Ta3C (R-3m)
functional: r²SCAN
energy of formation: -0.43 eV/atom

Li₃Sc₃ZrSe₈ (R-3m)
functional: r²SCAN
energy of formation: -1.78 eV/atom

Sr₃Ge₂As₄ (P2₁/c)
functional: r2SCAN+rVV10
energy of formation: -0.97 eV/atom

TlCr₂Br₆ (P-31m)
functional: r2SCAN+U+rVV10
energy of formation: -0.93 eV/atom